Calculated properties

## Mo3Hf (space group No. 71)
HSE06 hybrid DFT results
calculated Eg: 0.00 eV

## Ru6TiSi5 (space group No. 12), neutral Si vacancy defect (site 3 of 3), 36-atom cell, chemical potentials of the pure elements
HSE06 hybrid DFT results
remark: doubtful: it includes the strain energy of another functional's geometry
E_form: 1.29 eV